pristine Cu(111), N atom (in C2H6N; bonded to 2 C, and to 2 Cu of the surface) of reacted Sn(NMe2)4 (split into C6H18N3Sn (on Cu) and C2H6N (on Cu)), coverage 0.67 per nm²
functional: r2SCAN ΔSCF on r2SCAN+rVV10 geometries
remark: its lab check passed, but had no case like this; other products may be lower
N 1s core-level binding energy (CLBE, Fermi-level reference, aligned to one measured peak): 397.61 eV

indium zinc oxide (amorphous, 2 In per 1 Zn), O atom (bonded to 3 In and 1 Zn at 2.08 to 2.19 Å), defect-free, quenched sample 5
functional: LAK on r2SCAN geometries
remark: such values missed their lab check; a learned potential made the glass
¹⁷O quadrupole coupling C_Q (eQV_zz/h): -3.25 MHz

H/Si0.5Ge0.5(100)-(2×1) at a coverage of one H on each dimer atom, etch step (*Si)GeF3 + HF(g) → *SiH + GeF4(g) (HF breaking the last Ge-Si back bond; once the site has reacted with 2 HF), at the Ge that starts bonded to F at 1.73, F at 1.75, F at 1.75 and Si at 2.39 Å, whose 2.39 Å bond breaks, 1.22 nm² cell
functional: transition-state theory on r2SCAN+rVV10
remark: this method missed its lab check on barriers; one random arrangement of the alloy
log10 of the reaction rate per free site in s⁻¹ from the gas phase at 1 Torr and 25 °C: -23.2
log10 of the reaction rate per free site in s⁻¹ from the gas phase at 1 Torr and 250 °C: -12.0
log10 of the reaction rate per free site in s⁻¹ from the gas phase at 1 Torr and 600 °C: -6.0
log10 of the elementary-step rate constant in s⁻¹ from the adsorbed state at T = 25 °C: -20.5
log10 of the elementary-step rate constant in s⁻¹ from the adsorbed state at T = 250 °C: -6.5
log10 of the elementary-step rate constant in s⁻¹ from the adsorbed state at T = 600 °C: 1.1

Si3N4/Si(001), Si atom (bonded to 4 N at 1.68 to 1.79 Å; 2.3 Å from the defect's centre; 1.0 Å into the amorphous Si3N4 from the interface) at interstitial H (charge +1; 0.4 Å into the Si from the interface) in a stack
functional: HSE06
remark: one small model of the interface
q_Si (IAO, ground state): 1.49 e

InP [F-43m], ordered alloy with Te on 1 of 8 P sites, neutral In8P7Te cell of symmetry F-43m, in tension along [111], other stresses relaxed
functional: r2SCAN
true stress σ at a tensile strain of 1%: 0.59 GPa
true stress σ at a tensile strain of 2.5%: 1.62 GPa
true stress σ at a tensile strain of 5%: 3.49 GPa
true stress σ at a tensile strain of 7.5%: 5.40 GPa
true stress σ at a tensile strain of 10%: 7.14 GPa
true stress σ at a tensile strain of 12.5%: 8.58 GPa

thermal ALD of ScSi on Sc/Si-terminated ScSi(010) (axes c < a < b) from Sc(MeCp)3, then SiH2Cl2, doses: 10 Pa for 2 s then 100 Pa for 10 s, with 5 s purges
functional: a mean-field microkinetic model on r2SCAN+rVV10//rev-vdW-DF2 (worse than guessing on published processes)
remark: this model missed its lab check; the model has no silicide that is richer in Si; growth from the precursor alone may be false; the precursor already loosens a ligand as it lands; the model has no sink for the precursor's carbon, so any that stays limits growth; no growth of ScSi, with solid SiC favoured; that may be false, as this functional puts deposition too far uphill
net per-cycle Sc growth at 200 °C: 0.00 atoms/nm²
net per-cycle Sc growth at 300 °C: 0.00 atoms/nm²
net per-cycle Sc growth at 400 °C: 0.00 atoms/nm²

one CH4 molecule on suspended graphene containing a single-ring six-atom hole, dissociated and chemisorbed
functional: r2SCAN+rVV10
remark: one such state, which may not be the lowest
distance between the center of mass and the sheet midplane: 0.00 angstrom
lateral COM distance from the defect centre: 1.17 angstrom
Bader charge of the molecule's atoms together: 0.23 e
shortest H(molecule)–C(sheet) distance: 1.08 angstrom
closest C···C contact between the molecule and the sheet: 1.57 angstrom
longest C-H distance between the molecule's formerly bonded atoms: 3.221 Å

bilayer of H-MoSTe (S-Mo-Te from the bottom) sliding from AbA BaB to AbA CbC stacking, sites lettered from the bottom, anions in capitals
functional: rev-vdW-DF2
remark: not checked against measurements; rough, as the gap is nearly or fully closed
change in the electrostatic potential jump, upper minus lower vacuum: -30.4 mV
switchable 2D polarisation (half the magnitude of the change in vertical dipole per unit area): 0.135 pC/m

TiTaN2 [I41/amd], Ag migration by the vacancy mechanism, an ordered alloy, on N's site, paired with a vacancy of N
functional: r2SCAN
q_Bader(Ag) at the transition state: -0.87 e
local magnetic moment on Ag in the transition state: 0 μ_B
relaxation volume ΔV_rel at the transition state: 19.8 Å³
d_min(Ag-N) at the TS: 2.36 angstrom
d_min(Ag-Ti) at the TS: 2.36 angstrom
d_min(Ag-Ta) at the TS: 2.46 angstrom

HfZrO4 [Pc], Sr on Hf's site next to W on Hf's site, polar orthorhombic phase, Hf and Zr in alternate (001) planes, charge +1, spin 1/2, about C1 symmetry, nucleus: Zr with 7 O at 2.03 to 2.29 Å, 4.02 Å from the atom with the most spin
functional: HSE06
remark: this charge is never the stable one; the isotropic part is numerically unsure by about 3 MHz; the isotropic part lacks core polarization
⁹¹Zr isotropic hyperfine coupling constant: -15.9 MHz

hydroxyl-terminated hexagonal La2O3(0001) with a surface OH density of 10.0 nm⁻², N atom (in C7H11HfN; bonded to 2 C and Hf; accepting 2 H bonds from O) of the adsorbed product of the step O-H* + O-Hf(C5H5)(NMe2)2* → (O)2Hf(C5H5)(NMe2)* + HNMe2 (earlier: HfCp(NMe2)3 binds at O-H and loses NMe2 as HNMe2), coverage 0.83 per nm²
functional: HSE06 ΔSCF on r2SCAN+rVV10 geometries
remark: its lab check passed, but had no case like this; one of several forms of this termination; the surface is metastable, as it has a lower form; the product may have lower forms; a little less sure, as it converged slowly
N 1s binding energy (referenced to the vacuum level of the adsorbate-free surface, calibrated to one measured line): 402.01 eV

single Sb adatom at a triangular-microfacet step edge (B step) on the (111) face of Ag
functional: transition-state theory on PBEsol with r2SCAN+rVV10's prefactor
remark: the same calculation in r2SCAN+rVV10 missed its lab check on barriers
periphery-diffusion hopping rate per path along the foot of the step at 25 °C: 96000 s⁻¹
periphery-diffusion hopping rate per path along the foot of the step at 100 °C: 2.7e+06 s⁻¹
periphery-diffusion hopping rate per path along the foot of the step at 250 °C: 1.2e+08 s⁻¹
periphery-diffusion hopping rate per path along the foot of the step at 400 °C: 1e+09 s⁻¹

indium zinc oxide (amorphous, 1 In per 5 Zn), O atom (bonded to 4 Zn at 1.97 to 2.16 Å), defect-free, quenched sample 4
functional: LAK on r2SCAN geometries
remark: such values missed their lab check; a learned potential made the glass
¹⁷O quadrupole coupling C_Q (eQV_zz/h): -1.71 MHz

fourth intermediate in the aqueous cleavage of the Si-O bond of Si(NH2)3-OSiH3 (a cluster model of silicon oxynitride) by HF with H3PO4, 3 further explicit waters, etchant at 1 mol/L, its parts already together, associative path; at this point: adduct
functional: B3LYP-D4/C-PCM
length of the Si–O bond to the leaving group: 1.713 angstrom
Si–F bond distance (new bond): 1.709 angstrom
∠(new ligand–central atom–leaving group): 93 °

bare Ru(0001) surface, band of the symmetric Ru-N stretch of NH2 bonded to two Ru (one mode per cell) at the reacting site before the step NH2* → NH* + H* (earlier: NH2 is adsorbed alone), 1.0 nm² cell
functional: rev-vdW-DF2
remark: not checked against measurements
infrared intensity per cell for polarization perpendicular to the surface: 0.4 km/mol

β-silicon carbide, silicon-site boron, net spin 1 μB at charge 0 and 0 μB at charge -1
functional: HSE06 + one-dimensional multiphonon theory
remark: such values missed their lab check badly, and real capture can be far faster
σn(T = 300 K) for direct multiphonon capture of an electron at a defect of charge 0: 6.9e-17 cm²
σn(T = 150 K) for direct multiphonon capture of an electron at a defect of charge 0: 5.3e-17 cm²
σn(T = 450 K) for direct multiphonon capture of an electron at a defect of charge 0: 1e-16 cm²
electron capture coefficient Cn at 300 K by direct multiphonon capture, initial charge state 0: 1.4e-09 cm³/s
Eσ for electron capture near 300 K, initial charge state q = 0: 0.02 eV

Si(111):Cl with a single Cl on every topmost Si atom, F atom (bonded to Si of the surface; F-surface Si 1.57 Å; one of 2 alike) of reacted ClF3 (split into Cl (on Si), 2 × F (on Si) and Cl2FSi (with Cl2Si from the slab, with no bond to the surface)), coverage 0.87 per nm²
functional: PBEsol ΔSCF on r2SCAN+rVV10 geometries
remark: not checked against measurements; other products may be lower
core-level F 1s binding-energy shift relative to F bonded to Cl in gaseous ClF3, a mean over 3 such atoms: -0.64 eV

Ir_i in amorphous AlN, charge -1, Fermi level at mid-gap, mean over cells' lowest sites
functional: HSE06 on r2SCAN geometries
remark: not checked against measurements; a learned potential made the glass
solution energy referenced to the isolated Ir atom: -4.13 eV

the gas-phase dissociation GeMe3(iPr) → GeMe2(iPr) + CH3
functional: CCSD(T)//ωB97X-D3(BJ)
remark: not checked against measurements
BDE at 0 K: 3.47 eV

baddeleyite-type hafnium oxide, hafnium–oxygen divacancy (Va_Hf–Va_O), on the O site with 3 Hf neighbours at a mean 2.08 Å, net spin 1 μB at charge +1 and 0 μB at charge 0
functional: HSE06
remark: the carrier changes its orbital on the way; such barriers missed their lab check, and real ones can be far lower
Marcus activation energy for electron capture by the defect in charge state +1: 1.15 eV

HfF4(100), ligand transfer F* + Sn(acac)2 → acac* + SnF(acac), which hands acac to a top Hf atom (originally bonded to 6 F), 1.52 nm² cell
functional: rev-vdW-DF2//r2SCAN+rVV10
remark: r2SCAN+rVV10 missed its lab check on barriers; a lower path may exist; no saddle was found
Ea from the adsorbed state: 0.46 eV

CdTe (F-43m) with I on 3.12% of the Te sites (4.5×10²⁰ cm⁻³), periodic array of neutral dopants, at the undoped r2SCAN+rVV10 lattice, no spin-orbit coupling
functional: HSE06 on r2SCAN geometries
remark: this method missed its lab check; the sampled k-points may miss some valleys
EF − EV: 2.548 eV
upward shift of the absorption onset energy: 1.111 eV
optical effective mass of electrons m*_opt: 0.341 m_e
plasma energy Ep without background dielectric screening: 1.35 eV

gaseous ScF, name: scandium monofluoride
functional: binary-encounter-Bethe (BEB) theory on Hartree-Fock orbitals with an ωB97M-V threshold
remark: not checked against measurements; its ionization threshold is unsure; spin-contaminated
Maxwellian electron-impact ionization rate coefficient at Te = 2 eV: 1.8e-15 m³/s
Maxwellian electron-impact ionization rate coefficient at Te = 3 eV: 7.1e-15 m³/s
Maxwellian electron-impact ionization rate coefficient at Te = 5 eV: 2.4e-14 m³/s
Maxwellian electron-impact ionization rate coefficient at Te = 10 eV: 7e-14 m³/s

single Mn adatom at an A step (with a square microfacet) of Pt(111)
functional: RPBE
total-energy difference, adatom at the base of the step minus adatom on the terrace: -0.835 eV